With r²SCAN, we obtain for the (30-1) surface of Cu2ZnSiSe2S2 in C2 a surface energy of 0.51 J m-2. Calculations on the (110) surface of Ba3Zn5In2O11 in F-43m with r²SCAN yield a surface energy of 1.37 J m-2. With r2SCAN+rVV10, we obtain for PdPtTe<sub>3</sub>(0001) surface in R-3m a surface energy of 0.27 J m-2. With r²SCAN, we obtain for Sb<sub>5</sub>Se<sub>8</sub>(331) surface in F-43m (remark: perhaps lowered by a distortion) a surface energy of 0.11 J m-2. Calculations on Sr<sub>2</sub>CaUO<sub>6</sub>(11-3) surface in P2<sub>1</sub>/c with r²SCAN yield a surface energy of 1.14 J m-2. With r2SCAN+U+rVV10, we obtain for the (10-1) surface of Cr<sub>2</sub>O(PO<sub>4</sub>) in C2/c a surface energy of 1.17 J m-2. With r²SCAN, we obtain for Cu<sub>10</sub>Hg<sub>3</sub>Zn<sub>2</sub>Sn<sub>5</sub>S<sub>20</sub>(11-4) surface in C2 (remark: may be polar) a surface energy of 0.48 J m-2. Calculations on the (210) surface of C15 HfW2 in Fd-3m with r²SCAN yield a surface energy of 3.42 J m-2.